{"compound": "SiB2P2", "space_group": "I41md", "method": "r²SCAN", "formation energy [eV/atom]": -0.30}